Calculated properties

Within DD-PBE0, H interstitial in amorphous In-Ga-Zn-O (In:Ga:Zn = 2:1:2) (structure 4, 161 atoms per cell, E_F = E_C, μ = ½E(H2)) (remark: a learned potential made the glass; not checked against measurements; includes a lasting rearrangement of the glass) is found to have a formation energy at the most stable site (charge -1, as a hydroxyl beside two trapped electrons) of -0.29 eV.

Mn on Cu's site at the 1/2⟨110⟩ edge dislocation in cubic copper in Fm-3m (b = 1/2⟨110⟩, line direction ⟨112⟩, slip plane (111), defect spacing of 8.7 Å along the line) was studied in PBEsol (remark: the same calculation in r2SCAN missed its lab check), where its binding energy to the dislocation (positive if they attract) equals 0.11 eV.

AlH3(N(CH3)3) adsorbed on Al-terminated θ-CuAl2(001) precovered with 15.7 Al per nm² (1.46 nm² cell) was studied in rev-vdW-DF2 (remark: this method missed its lab check on clean surfaces), where its adsorption energy (negative if bound) equals -1.10 eV and its change in adsorption energy from the clean surface (positive if weaker) equals 0.65 eV.

Within r2SCAN-D4//ωB97X-D3(BJ), gaseous TaCl5(NHMe2) (name: pentachloro(dimethylamine)tantalum) (remark: not checked against measurements) is found to have a vertical ionization energy of 9.84 eV, an adiabatic ionization energy (the cation is in loosely held pieces) of 8.65 eV, a vertical electron affinity of 1.75 eV, an adiabatic electron affinity of 2.04 eV and an anion vertical detachment energy of 2.27 eV.

Within HSE06, cubic BAs in F-43m is found to have a distance from As to B (the 4 nearest B) of 2.06 Å and a stretching force constant between As and B (the 4 nearest B) of 8.9 eV/Å².

Within RPA+rSE@PBEsol//r2SCAN+rVV10, AlMe3 adsorbed on α-cristobalite SiO2(101) with 2.4 OSiMe3 and 2.4 OH per nm² (associative (non-dissociative) adsorption at 0.61 nm⁻²) (remark: not checked against measurements; distant slab atoms move, so it may depend on the cell's size; one of several forms of this termination; counts from the monomer, though the vapour can be largely dimers) is found to have an adsorption energy (negative if bound) of -0.92 eV.

V_O near the a-HfO2/a-In3GaZn2O8 interface (1.2 Å into the amorphous HfO2 from interface 2, total charge +2, reaction: H in the O vacancy + H on a nearby anion → the vacancy + H2) was studied in HSE06 + transition-state theory with a kT/h prefactor (remark: one path at one site in one model; an end point may not be fully relaxed; may include a change elsewhere in the stack; the reactants have a lower arrangement; not checked against measurements), where its log10 of the zero-point-corrected forward rate per second (at 125 °C) equals 5.1 and its log10 of the zero-point-corrected forward rate per second (at 400 °C) equals 8.6.

a Zn monomer on bare GaN(10-10) was studied in r2SCAN+rVV10, where its distance to the nearest N atom (at its lowest site) equals 2.01 Å, its height above the clean surface's outermost atom (at its lowest site) equals 1.52 Å, its Bader charge (at its lowest site) equals 0.34 e and its magnitude of its Hirshfeld spin moment (at its lowest site) equals 0.00 μB.

Within PBE0-D3(BJ)/SMD//B3LYP-D4, F⁻-mediated splitting of Ge(OH)F2-OGe(OH)3 (GeO2 model cluster) at its Ge–O bond under aqueous conditions (associative pathway, 3 additional explicit waters, etchant concentration 1 mol/L) (remark: this method missed its lab check; in ωB97M-V/SMD it lies below a neighboring minimum, so is no barrier from that side) is found to have a Gibbs energy of the first transition state relative to the separated reactants (Ge-F forms, 25 °C) of 1.8 kJ/mol.

Within PBEsol, perovskite SrZrO3 with 6 Ba for Sr in 8 formula units (one quasi-random cell, stress-free, space group P21/m) (remark: not checked against measurements) is found to have a computed band gap of 3.4 eV.

an intermediate in the gas-phase ligand-exchange reaction NiCl2 + AlH3 → NiHCl + AlH2Cl (multiplicity = 3, bonds present: both old and new) was studied in r2SCAN-D4//ωB97X-D3(BJ) (remark: not checked against measurements), where its enthalpy at 298 K relative to the separated reactants equals -192.5 kJ/mol.

The initial uptake of HfCl4 after the inhibitor (dimethylamino)trimethylsilane (100 Pa; a layer with a one-molecule gap in each cell wherever it stays) on Co(0001), with a full layer of H in fcc hollows versus amorphous SiO2 with 4.1 OH per nm² (precursor partial pressure 10 Pa) was studied in transition-state theory on rev-vdW-DF2//r2SCAN+rVV10 (no better than guessing on published processes) (remark: this method missed its lab check on sticking probabilities; first steps on ideal surfaces, not a film's selectivity; one patch of a glass that a learned potential made; the limits are for a further step that takes 1 s or no time; the slab has a lower form; this approach missed its lab check on selectivity; uptake on H-covered Co may be too high; uptake on SiO2 may be too high), where its lower limit of log10 of the uptake rate on H-covered Co over that on SiO2 (150 °C) equals -20.5, its lower limit of log10 of the uptake rate on H-covered Co over that on SiO2 (250 °C) equals -18.9, its upper limit of log10 of the uptake rate on H-covered Co over that on SiO2 (150 °C) equals -8.4 and its upper limit of log10 of the uptake rate on H-covered Co over that on SiO2 (250 °C) equals -6.9.

Within ωB97M-V without VV10//ωB97X-D3(BJ), gaseous Al(GeH3)Cl2 (name: dichloro(germyl)aluminium) is found to have a dipole moment of 1.33 D.

Within r2SCAN+rVV10//rev-vdW-DF2, CH3CNHCH(ads) → CH3CNHC(ads) + H(ads) on the Ru(10-15) surface (remark: the same calculation in rev-vdW-DF2 missed its lab check) is found to have an activation barrier from the adsorbed reactant of 0.42 eV.

Within scalar-relativistic r2SCAN, an isolated neutral Cl–Sc atom pair (lowest state found, positive when the dipole vector (− to +) points toward Sc) is found to have a dipole moment (0.15 Å apart) of -0.43 D, a dipole moment (0.2 Å apart) of -0.16 D, a dipole moment (0.25 Å apart) of -1.63 D, a dipole moment (0.3 Å apart) of 0.33 D, a dipole moment (0.35 Å apart) of 6.54 D and a dipole moment (0.4 Å apart) of 6.48 D.

Within transition-state theory on r2SCAN+rVV10, the reaction Ru(dmpd)2 → C14H21Ru* + H* (by C-H scission; Ru(dmpd)2 = bis(2,4-dimethylpentadienyl)ruthenium) on a-MoO3 with 4.1 OH/nm² (Mo native oxide model) (1.46 nm² periodic slab, gas held at 10 Pa) (remark: this method missed its lab check on sticking probabilities; a by-product's leaving isn't counted; a structure isn't fully relaxed; from a constrained structure, not a true saddle; includes a surface proton's move; its electronic state is in doubt; one patch of a glass that a learned potential made; the product can fall back, so it assumes a further step that takes 1 s; with estimated vibrations) is found to have a log10 of the net rate per site in s⁻¹, ignoring competing reactions (150 °C) of -16.7, a log10 of the net rate per site in s⁻¹, ignoring competing reactions (250 °C) of -16.3, a log10 of the net rate per site in s⁻¹, ignoring competing reactions (350 °C) of -16.6 and a log10 of the net rate per site in s⁻¹, ignoring competing reactions (450 °C) of -16.8.

Within transition-state theory on rev-vdW-DF2//r2SCAN+rVV10, the etch step CH3Cl(g) → CH3 (on 1 N) + Cl (on 1 Si) (CH3Cl breaking its C-Cl bond) on bare β-Si3N4(0001) (1.50 nm² cell) (remark: not checked against measurements; the surface is metastable, as it has a lower form) is found to have a log10 of the rate of crossing the barrier in s⁻¹ (from the gas at 1 Torr, per free site, 250 °C) of 1.8, a log10 of the rate of crossing the barrier in s⁻¹ (from the gas at 1 Torr, per free site, 600 °C) of 1.7, a log10 of the rate constant of crossing the barrier in s⁻¹ (from the adsorbed state, 25 °C) of -2.6, a log10 of the rate constant of crossing the barrier in s⁻¹ (from the adsorbed state, 250 °C) of 3.7 and a log10 of the rate constant of crossing the barrier in s⁻¹ (from the adsorbed state, 600 °C) of 7.1.

The reaction Cl* + H* → HCl(g) (recombinative desorption) at two neighbouring top atoms (Ge-Cl and Ge-H) on otherwise H-terminated Si(111) (in-plane supercell area 1.15 nm²) was studied in rev-vdW-DF2//r2SCAN+rVV10 (remark: r2SCAN+rVV10 missed its lab check on barriers; a state with two lone dangling bonds may have a lower, spin-polarized form; the saddle may be that of another motion), where its activation barrier equals 1.91 eV, its reverse barrier (from the adsorbed products) equals 0.03 eV and its overall barrier (largest rise from any state to a later one, desorption included) equals 2.40 eV.

A Zn atom (bonded to 4 O; 3.88 Å from the defect) at interstitial H (charge -1; as a hydroxyl; nearest metals Zn at 2.3 Å, Ga at 2.3 Å, In at 2.6 Å, Ga at 2.7 Å and Ga at 3.2 Å) in amorphous InGaZnO4 was studied in LAK on r2SCAN geometries (remark: such values missed their lab check; a learned potential made the glass; it may ionize in a larger cell; metals trap two of the electrons, and in HSE06 such forms are almost never as stable as charge +1; includes a lasting rearrangement of the glass), where its quadrupole coupling C_Q of ⁶⁷Zn equals 44.7 MHz.

Within one-shot HSE06 on r2SCAN+rVV10 orbitals and geometries, an isolated slab with 12 metal-atom layers built from bulk ferroelectric Pca21 HfO2 in the (011) orientation (polar axis along c, 3 H2O adsorbed on each surface and 1 H⁺ transferred from the positive to the negative surface per 37 Å² cell) (remark: not checked against measurements; some molecules are loosely bound and turn easily; sensitive to the arrangement of H; the k-mesh can miss a band edge) is found to have an electron affinity (from the bulk band edge, polarization's positive face) of 1.10 eV and an electron affinity (from the bulk band edge, polarization's negative face) of 1.01 eV.

A substitutional copper impurity at the aluminum site (Cu_{Al}) in alpha-aluminium fluoride in R-3c was studied in HSE06 (remark: this method missed its lab check on levels), where its zero phonon line (electron capture at charge 0) equals 6.56 eV, its relaxation energy (electron capture at charge 0) equals 1.75 eV, its mean phonon energy (electron capture at charge 0) equals 85 meV, its lower bound on the Huang Rhys factor (electron capture at charge 0) equals 20.6, its classical barrier to nonradiative capture (electron capture at charge 0) equals 3.32 eV and its emission peak if radiative (electron capture at charge 0) equals 4.81 eV.

Within r²SCAN, an O atom (neighbours Ga at 1.85 Å (which has 3 O), Ga at 1.88 Å (4 O), Zn at 2.01 Å (4 O); 2.07 Å from the defect) at an O vacancy (charge +1; the missing O was bonded to 1 Ga and 3 Zn; nearest metals Ga at 1.6 Å, Zn at 2.3 Å, Zn at 2.4 Å, Zn at 2.5 Å and Ga at 3.5 Å) in amorphous gallium-zinc oxide (1:2 Ga:Zn) (remark: a learned potential made the glass; this form is never the stable one in HSE06) is found to have a net s spin on the atom (in its PAW sphere) of 0.003 electrons and a net p spin on the atom (in its PAW sphere) of 0.044 electrons.

The hydrogen interstitial neighboring a substitutional nitrogen impurity at the oxygen site (H_{i}–N_{O}) in monoclinic gallium(III) oxide (charge +1, spin 1/2, on the O site with 3 Ga at a mean 1.87 Å, about C1 symmetry, nucleus: O with 3 Ga at 1.84 to 1.96 Å, 2.68 Å from the atom with the most spin) was studied in DD-PBE0 on HSE06 geometries (remark: this charge is never the stable one), where its isotropic ¹⁷O hyperfine coupling a equals -20.7 MHz, its axial ¹⁷O hyperfine coupling b (A∥ = a + 2b) equals -8.90 MHz, its quadrupole coupling eQVzz/h of ¹⁷O equals 5.70 MHz and its net spin on the atom (in its Voronoi cell) equals 0.050 electrons.

Within r²SCAN, an O atom (bonded to 2 In and 2 Zn; 3.54 Å from the defect) at interstitial H (charge +1; as a hydroxyl; nearest metals Zn at 2.4 Å, Zn at 2.4 Å, In at 2.7 Å, In at 2.8 Å and In at 2.8 Å) in amorphous 2:1:3 indium-gallium-zinc oxide (remark: such values missed their lab check; a learned potential made the glass) is found to have a quadrupole coupling C_Q of ¹⁷O of 2.69 MHz and a field-gradient asymmetry η of 0.43.